Calculated properties

According to DFT-r2SCAN, an O atom (of a hydroxyl; neighbours Ga at 1.97 Å (which has 5 O), Ga at 2.09 Å (5 O), Ga at 2.25 Å (5 O); H at 0.964 Å; 0.96 Å from the defect) at interstitial H (charge -1; as a hydroxyl; nearest metals Ga at 2.6 Å, Ga at 2.6 Å, Ga at 2.8 Å, Ga at 2.8 Å and In at 3.0 Å) in a-In-Ga-O (cation ratio In:Ga = 1:5) (remark: such values missed their lab check; a learned potential made the glass; the structure isn't a minimum in HSE06; metals trap two of the electrons, and in HSE06 such forms are almost never as stable as charge +1; includes a lasting rearrangement of the glass) has a ¹⁷O quadrupolar coupling constant C_Q of -6.95 MHz and an electric field gradient asymmetry parameter of 0.50.
At the rev-vdW-DF2 level, 3-atom Fe cluster on the clean buckled-dimer Ge(100)-p(2×2) surface (most stable structure found, including reactions with the surface) (remark: the same calculation in r2SCAN+rVV10 missed its lab check; may include a change of the surface itself; an atom lies within the surface; the lowest form lies wholly beneath the top layer; it reacts with the surface, and a lower structure may well be missing) shows an energy released per atom when isolated adatoms aggregate into the cluster (positive if exothermic) of 0.19 eV, an excess energy per atom relative to the bulk metal of 0.52 eV and an average binding energy per atom of the supported cluster, free-atom reference (positive = bound) of 4.51 eV.
At the optB88-vdW//rev-vdW-DF2 level, Al(CH3)3 adsorbed on Al-terminated Al3Ti(110) precovered with 6.4 I per nm² (1.4 nm² cell) (remark: the same calculation in rev-vdW-DF2 missed its lab check on clean surfaces; the layer has a lower arrangement that the search missed) shows an adsorption energy (negative values indicate binding) of -0.63 eV.
According to DFT-HSE06, Cl adatom on free-standing monolayer SnO (remark: one charge is never the lowest in HSE06 (negative U); such values missed their lab check) has a charge-state transition level (1+/0) referenced to the VBM of 1.95 eV, a charge-state transition level (1+/0) under the CBM of 2.04 eV, a Fermi-level position of the +1/0 charge-state transition, with the vacuum level as zero of -4.15 eV, a charge-state transition level (0/1-) referenced to the VBM of 1.33 eV, a charge-state transition level (0/1-) under the CBM of 2.66 eV and a Fermi-level position of the 0/-1 charge-state transition, with the vacuum level as zero of -4.77 eV.
At the HSE06 on r2SCAN+rVV10 geometries level, 2H-MoTe2 (P63/mmc) substitutionally doped with selenium to 5.4×10²⁰ cm⁻³ (2.08% of the tellurium sites) (bulk layered material, ordered neutral dopants, lattice constants fixed at pristine r2SCAN+rVV10 values, SOC neglected) (remark: not checked against measurements) shows a root-mean-square matrix element for electron scattering by dopants, multiplied by the cell volume, at wavevector transfer 0.59 Å⁻¹ and 0.02 eV from the band edge of 3 eV Å³.
At the rev-vdW-DF2 level, SiH2I2 on Ru/Si-terminated RuSi(110) (CsCl type) with 14.4 Si/nm² precoverage (lateral cell area: 0.97 nm²) (remark: this method missed its lab check on clean surfaces; it may split as it lands; it binds differently on the clean surface) shows a change in adsorption energy relative to the clean surface (positive = weaker binding) of 1.34 eV.
At the ωB97M-V/SMD//B3LYP-D4 level, Si–O bond cleavage in Si(OSiH3)2(OH)-OH (a cluster model of SiO2) by H2PO4⁻ in aqueous solution (3 additional explicit water molecules, 1 M etchant, associative mechanism) (remark: this method missed its lab check; the change with temperature is unreliable) shows an overall free-energy barrier ΔG‡ (80 °C, largest climb from the reactants or any earlier minimum) of 58.6 kJ mol⁻¹, a decadic logarithm of the Eyring–Polanyi rate per bond in s⁻¹ at 80 °C with etchant at 1 mol dm⁻³ of 4.2, an overall free-energy barrier ΔG‡ (160 °C, largest climb from the reactants or any earlier minimum) of 75.3 kJ mol⁻¹ and a decadic logarithm of the Eyring–Polanyi rate per bond in s⁻¹ at 160 °C with etchant at 1 mol dm⁻³ of 3.9.
According to DFT-r2SCAN, the TiN (111) surface (space group #225) (step-cut slab, t = 17.1 Å, 2D cell parameters 5.98 Å, 5.98 Å and 60°, on one side, N at 2.15 Å inward of the atom nearest the vacuum) (remark: r2SCAN probably overstates the clean faces' magnetism) has a Bader charge of -1.73 e and a nearest N–Ti separation of 2.007 angstrom.
At the r2SCAN+rVV10 level, a Si atom (bonded to N and 3 C) of intact adsorbed SiMe3(NMe2) on adsorbate-free Cu (100) facet (surface coverage 0.99 nm⁻²) shows an internuclear distance of the silicon-nitrogen bond of 1.80 angstrom, a smallest bond length d(Si–C) of 1.86 angstrom, a longest Si-C bond distance of 1.88 angstrom and a height above the topmost non-hydrogen atom of the adsorbate-free surface of 3.5 angstrom.
At the DFT-HSE06 level, the nitrogen vacancy paired with a sulfur dopant on a nitrogen site in wurtzite GaN (space group #186) (charge +1, spin 1/2, about C1 symmetry, nucleus: Ga with 3 N at 1.93 to 1.98 Å, 3.09 Å from the atom with the most spin) (remark: the isotropic part lacks core polarization) shows a ⁶⁹Ga isotropic hyperfine coupling of 730 MHz and a ⁶⁹Ga anisotropic hyperfine parameter b (A∥ = a + 2b) of 35.2 MHz.
At the DFT-HSE06 level, a lithium dopant on an aluminum site in yttrium aluminum garnet (Y3Al5O12) (at the 24d position, 4 × O at ⟨d⟩ = 1.77 Å, all Δμ = 0 relative to the elements) (remark: not checked against measurements) shows a formation energy for EF in the middle of the band gap of 4.62 eV, an equilibrium charge state for a mid-gap Fermi level of -2 e, a formation energy (charge +3, Fermi level at VBM) of 4.72 eV, a formation energy (charge +1, Fermi level at VBM) of 6.04 eV and a formation energy (charge -2, Fermi level at VBM) of 10.90 eV.
According to B3LYP-D4/C-PCM with no outer waters, [GeF2(OH)]⁻ in aqueous solution (trigonal-pyramidal geometry, singlet state) has a harmonic wavenumber of the highest-frequency mode of 3787 cm-1.
According to r2SCAN+rVV10, the reaction As-Se + NH3 → As-NH2 + H-Se of one molecule with one As-Se bond in a-As2Se3 (site selected as typical, As–Se distance 2.41 Å, first shell of 3 Se for the attacked As and 2 As for the leaving Se, As–Se–As = 94°) (remark: barely checked against measurements; a learned potential made the glass; probably about 0.2 eV too low, to judge by coupled cluster on molecules; a higher saddle may lie on the way) has a saddle-point energy (isolated molecule + pristine glass taken as zero) of 1.42 eV.
According to DFT-r2SCAN, an O atom (bonded to 3 In; 2.71 Å from the defect) at an O vacancy (charge 0; the missing O was bonded to 4 In; nearest metals In at 1.5 Å, In at 1.9 Å, In at 2.4 Å, In at 2.6 Å and In at 3.7 Å) in amorphous indium gallium zinc oxide with an atomic ratio of In:Ga:Zn = 10:1:1 (remark: not checked against measurements; a learned potential made the glass; includes a lasting rearrangement of the glass; with the core hole its sign may differ) has an O 1s binding energy shift in the initial-state approximation, relative to the O mean in the pristine film of -0.38 eV and a change in the atom's initial-state O 1s binding energy on introducing the defect of 0.28 eV.
According to DFT-HSE06, a rhodium dopant on an aluminum site in Al2SbAs (space group #115) (ordered alloy) has a highest thermodynamically stable charge state of 1 e and a lowest thermodynamically stable charge state of -1 e.
According to HSE06 (partly with r2SCAN force constants) + T-matrix and Boltzmann transport, a gallium dopant on a carbon site in beta-SiC (charge state +1, 2 unpaired electrons, free-carrier scattering neglected, defect concentration 1 × 10²⁰ cm⁻³) (remark: the same calculation in r2SCAN missed its lab check on dopants that give free carriers; the defect's scattering is probably a little low; leaves out scattering by the defect's spin or reorientation; may not be converged in the phonon mesh; rough, as its electronic state depends on the k-points) has a lattice thermal conductivity κL at 300 K including only the force-constant perturbation of the defect of 201 W/mK.
At the DFT-PBEsol level, a Ta adatom on Mo(100) shows a minimum adatom–Mo distance in the ground-state adsorption geometry of 2.57 angstrom, a Δz from the clean surface's topmost atom, at the most stable binding site of 1.46 angstrom, a q_Bader at the most stable adsorption site of 0.08 e and a size of the adatom's Hirshfeld spin moment at its lowest-energy binding site of 0.00 μB.
At the B3LYP-D4/C-PCM with no outer waters level, aqueous [Y(H2PO4)2(H2O)6]⁺ (square antiprismatic, singlet, ligand bound by 2 phosphoryl O, protonated at phosphoryl O ×4; ligand, in any protonation state: phosphate) shows a length of the O–H bond to the most positive H atom of 0.973 angstrom, a ZPE of 588.3 kJ mol⁻¹ and a ligancy of Y of 8.
According to DFT-HSE06, Si on La's site next to Zr on La's site in hexagonal La2O3 (space group P-3m1) (charge +1, spin 1/2, about Cs symmetry, nucleus: Zr with 5 O at 2.04 to 2.45 Å and 1 Si at 3.09 Å, part of the defect and with the most spin) (remark: this charge is never the stable one) has a net spin within the atom's Voronoi cell of 0.527 electrons, a local s-channel spin population (PAW-sphere projection) of 0.064 electrons, a l = 1 component of the spin population in the atom's PAW sphere of -0.001 electrons, a d-orbital spin population in the atom's PAW sphere of 0.295 electrons and a Nf↑ − Nf↓ in the atom's PAW sphere of 0.001 electrons.
According to r2SCAN+rVV10, orthorhombic antipolar HfO2 (space group No. 61, Pbca) containing gallium on 9.38% and vanadium on 9.38% of its cation sites (fully relaxed, single Hf26Ga3V3O64 SQS) (remark: not checked against measurements) has a relative energy with respect to the ferroelectric Pca2_1 phase of 29.3 meV per formula unit.
According to PBEsol ΔSCF on HSE06 geometries, a C atom (bonded to 4 Si at 1.83 to 1.91 Å; 2.2 Å from the defect's centre; 2.2 Å into the 4H-SiC from the interface) at interstitial H (charge -1; 3.7 Å into the 4H-SiC from the interface) in a stack of nitrided SiO2 on 4H-SiC(11-20) (remark: atoms' shifts narrowly missed their lab check; one small model of the interface) has a C 1s CLS vs. the mean BE inside defect-free 4H-SiC of -0.62 eV, a C 1s initial-state shift with respect to the average binding energy in the interior of the 4H-SiC without the defect of -0.76 eV and a core-hole relaxation contribution to the C 1s chemical shift vs. the defect-free 4H-SiC interior average of 0.14 eV.
According to HSE06 on r2SCAN geometries, an O atom (bonded to 2 Ga and 1 Zn; 2.66 Å from the defect) at interstitial H (charge -1; as H on metal; nearest metals Zn at 1.6 Å, Ga at 1.7 Å, Ga at 3.1 Å, Zn at 3.2 Å and Zn at 3.4 Å) in amorphous Ga-Zn oxide (Ga:Zn = 1:5) (remark: such values missed their lab check; a learned potential made the glass; usually not the lowest form at this charge; the sign means little, as η is near 1) has a ¹⁷O quadrupolar coupling constant C_Q of 4.96 MHz.
At the rev-vdW-DF2 level, an ordered monolayer of the amine C18H39N (R-NH2 → RNH2*, R = octadecyl) on bare tetragonal SrTiO3(001), TiO2-ended (3.3 molecules per nm², 1 per cell) (remark: this kind of calculation missed its lab check; such changes were mostly too negative) shows a work function shift ΔΦ on coating (vacuum-level step, excluding band bending) of -2.09 eV.
According to r2SCAN on HSE06 geometries, a vanadium dopant on an aluminum site in sapphire (Al2O3) (charge -1, spin 3/2, about C3 symmetry, nucleus: Al with 6 O at 1.86 to 1.99 Å, 3.51 Å from the atom with the most spin, mean of 3 alike) has a ²⁷Al quadrupolar coupling constant of -5.07 MHz and a net spin within the atom's Voronoi cell of 0.003 electrons.